compound & system & method & remark & ⁷¹Ga quadrupole coupling C_Q (eQV_zz/h) [MHz] & electric field gradient asymmetry parameter \\
\hline
amorphous InGaZnO4 & Ga atom (bonded to 4 O at 1.82 to 1.88 Å) (the higher in coupling of 2 such), defect-free, quenched sample 1 & DFT-r2SCAN & such values missed their lab check; a learned potential made the glass & 14.3 & 0.67 \\